Calculated properties

| Formula | System | Method | Remark | Result |
|---|---|---|---|---|
| vacancy-compensated Sc-doped Pca2₁ Hf0.5Zr0.5O2, Sc on 6.25% of cation sites and vacancies on 1.56% of O sites | Hf15Zr15Sc2O63 SQS (one configuration), (001) film, in-plane strain 0% biaxial, single domain, long axis labelled 1, polarization axis labelled 3 with its sense taken from the fluorite parent | DFT-r2SCAN | not checked against measurements | elastic constant C11 360 GPa; elastic constant C22 392 GPa; elastic constant C33 393 GPa; elastic constant C23 129 GPa; elastic constant C13 108 GPa; elastic constant C12 140 GPa |
| gas-phase reaction SiEtF3 → SiHF3 + C2H4 | - | transition-state theory on ωB97M(2)//PBE0-D3(BJ) | not checked against measurements | log10 of the high-pressure rate constant in s⁻¹ (200 °C) -27.8; log10 of the high-pressure rate constant in s⁻¹ (300 °C) -20.7; log10 of the high-pressure rate constant in s⁻¹ (400 °C) -15.7 |
| amorphous Ga-Zn-O with Ga:Zn = 1:1 | O atom (bonded to 2 Ga and 2 Zn; 2.68 Å from the defect) at an O vacancy (charge 0; the missing O was bonded to 3 Ga; nearest metals Ga at 1.5 Å, Ga at 1.7 Å, Ga at 2.7 Å, Zn at 3.1 Å and Zn at 3.2 Å) | DFT-r2SCAN | such values missed their lab check; a learned potential made the glass | quadrupole coupling C_Q of ¹⁷O -1.77 MHz; field-gradient asymmetry η 0.86 |
| cubic Laves phase NaPt2 | r²SCAN geometry | DFT-PBEsol | - | mean Fermi velocity 7.63 ×10⁵ m/s |
| surface reaction Sc(C2H5)Cl2_ads → Sc(C2H4)Cl2_ads + H_ads on Al3Sc(111), Al/Sc termination | - | optB88-vdW//rev-vdW-DF2 | this method puts whole depositions too far uphill | reaction energy (each species adsorbed separately) 0.18 eV |
| freestanding GaN thin film with (11-20) orientation and 10 cation layers derived from the wurtzite structure (P63mc) | biaxially strained by -2%, no adsorbates | r2SCAN+rVV10 | not checked against measurements | mean bond length of N bound to 3 cations (at the surface) 1.87 Å; mean Bader charge of N bound to 3 cations (at the surface) -1.53 e |
| bare TiN(100) slab | HfCl4 adsorbed on a full inhibitor layer of aniline (bound by aniline → C6H6N* + ½ H2; 4.5 per nm²), 1.78 nm² surface unit cell | rev-vdW-DF2//r2SCAN+rVV10 | not checked against measurements | molecular adsorption energy (negative if bound) -0.25 eV |
| the reactant complex of the gas-phase insertion WOCl4 + SiF2 → WO(SiClF2)Cl3 | singlet | ωB97X-D3(BJ) | - | entropy at 298 K and 1 bar relative to the separated reactants -153.5 J/(mol K); W-F distance (additional bond between the two reactants) 2.36 Å; W-F Mayer bond order (additional bond between the two reactants) 0.19; total Hirshfeld charge on the first reactant's atoms 0.06 e |
| the gas-phase ligand exchange HfI4 + BH3 → HfHI3 + BH2I | - | collision-limit rate theory on PBE0-D3(BJ)//ωB97X-D3(BJ) | not checked against measurements; no saddle was found, and the real rate may be far lower | log10 of an upper bound on the rate constant in cm³ molecule⁻¹ s⁻¹ (100 °C, high-pressure limit) -23.7; log10 of an upper bound on the rate constant in cm³ molecule⁻¹ s⁻¹ (200 °C, high-pressure limit) -20.2; log10 of an upper bound on the rate constant in cm³ molecule⁻¹ s⁻¹ (300 °C, high-pressure limit) -17.8; log10 of an upper bound on the rate constant in cm³ molecule⁻¹ s⁻¹ (400 °C, high-pressure limit) -16.2 |
| amorphous InGaZnO4 (cooled at 270 K/ps) | Zn atom (bonded to 5 O at 1.98 to 2.33 Å), defect-free, quenched sample 6 | r2SCAN with semicore states | such values missed their lab check; a learned potential made the glass | quadrupole coupling C_Q of ⁶⁷Zn 35.0 MHz |
| Ca-Ti co-doped wurtzite AlN with 25% Ca and 25% Ti on the cation sites | zero stress, single Al24Ca12Ti12N48 SQS, monodomain state | DFT (LDA) | not checked against measurements | elastic constant C11 248 GPa; elastic constant C12 139 GPa; elastic constant C13 122 GPa; elastic constant C33 181 GPa; elastic constant C44 76 GPa |
| zinc blende GaN doped with Zr on 12.5% of cation sites, charge-compensated by cation vacancies on 4.17% of cation sites | fully relaxed Ga40Zr6N48 supercell, one special quasi-random structure | r2SCAN+rVV10 | - | volume per cation site 23.34 Å³ |
| interstitial H in amorphous In-Zn-O with an In/Zn atomic ratio of 1/1 | S4 (162-atom structural model) | r2SCAN + transition-state theory | a learned potential made the glass; not checked against measurements | ratio of the proton's diffusivity to the deuteron's (at 100 °C) 2.2; ratio of the proton's diffusivity to the deuteron's (at 200 °C) 1.9; ratio of the proton's diffusivity to the deuteron's (at 300 °C) 1.7; ratio of the proton's diffusivity to the deuteron's (at 400 °C) 1.6 |
| amorphous In-Zn-O with In:Zn = 1:3 | Zn atom (bonded to 4 O; 3.68 Å from the defect) at an O vacancy holding one H (charge +1; as H on metal; the missing O was bonded to 1 In and 3 Zn; nearest metals Zn at 1.7 Å, In at 2.1 Å, Zn at 2.2 Å, Zn at 2.5 Å and Zn at 3.1 Å) | LAK on r2SCAN geometries | such values missed their lab check; a learned potential made the glass | quadrupole coupling C_Q of ⁶⁷Zn -14.3 MHz |
| [Co(C3H2O4)(OH)(H2O)3]⁻ anion in water | octahedral, quartet, ligand bound by 2 carboxyl O; ligand, in any protonation state: malonate | B3LYP-D4/C-PCM with no outer waters | - | highest harmonic wavenumber 3833 cm-1 |
| atomic N adsorbed on Ni/Si-terminated NiSi(010) (axes b < a < c) | - | r2SCAN+rVV10//rev-vdW-DF2 | the same calculation in rev-vdW-DF2 missed its lab check | formation energy (against NH3(g) and H2(g)) -0.21 eV |